Compound & Space group & System & Theory & Result \\
\hline
Al₄Co₂Tc & R3̄m & - & r2SCAN & density 5.65 g/cm³; energy above competing phases 187 meV/atom; cohesive energy 4.64 eV/atom; states at Fermi level 0.45 per eV per atom \\
Ba2SbH & P4/nmm & (001) surface & band alignment in G0W0 (on r2SCAN's bands) & ionisation energy by G0W0 3.25 eV; electron affinity by G0W0 1.76 eV; barrier for holes from InP by G0W0 at the most stable face -2.73 eV; limiting barrier from InP by G0W0 -2.73 eV; barrier for electrons from InP by G0W0 at the most stable face 2.78 eV \\
Ga₂CuAgO₄(112̄0) & P6̄m2 & - & RPBE & adsorption energy of N by RPBE 2.46 eV \\
Al₂Cu₂Se₃S(110) & C2 & - & r2SCAN & surface energy 0.48 J/m² \\
Fe₁₅MnP₆₄ & C2 & - & r2SCAN & shear modulus 130 GPa; Young's modulus 300 GPa \\
Zn₂Mg₆Ca & P4/mmm & - & r2SCAN & energy of formation -0.10 eV per atom \\
Zr2IrAl3 & R-3m & - & r2SCAN & energy of formation -0.83 eV per atom \\
AuBe15Ge16P32 & P-4 & - & r2SCAN & net moment 0.00 μB per atom \\
NbHfB₃(010) & Cmcm & - & r2SCAN & surface energy 3.45 J/m² \\
PbS₂O₆ & Pa3̄ & no spin & HSE06 & computed band gap 2.53 eV \\
PbSrCl₂F₂ & P4mm & - & QSGW with the vertex & band gap by QSGW with the vertex 6.85 eV; least direct gap by QSGW with the vertex 7.03 eV \\
RhLi & Pm3̄m & - & r2SCAN & energy of formation 0.07 eV per atom \\
ZnGdCsTe₃ & Cmcm & - & r2SCAN+rVV10 & net moment 0.00 μB per atom \\
Hf₃MgN₄ & Pm3̄m & - & r2SCAN, quasi-harmonic to first order & mean linear thermal expansion at 300 K by r2SCAN 6.4 10⁻⁶/K; mean linear thermal expansion from 300 to 1000 K by r2SCAN 7.6 10⁻⁶/K; mean Grüneisen parameter at 300 K by r2SCAN 1.70; thermal pressure coefficient at 300 K by r2SCAN 4.85 MPa/K \\
SnNb₄C₃ & P6₃/mmc & - & r2SCAN & elongation of the equilibrium shape 1; flatness of the equilibrium shape 1.15; share of the equilibrium shape on its main form of face 48 %; mean surface energy of the equilibrium shape 1.83 J/m²; formation energy of a 5 nm particle -0.380 eV per atom; sphericity of the equilibrium shape 0.93 \\
Hg2CdSe3 & Cc & - & r2SCAN+rVV10 & elongation of the equilibrium shape 1.01; flatness of the equilibrium shape 1.018; mean surface energy of the equilibrium shape 0.36 J/m²; formation energy of a 5 nm particle -0.305 eV per atom; sphericity of the equilibrium shape 0.91 \\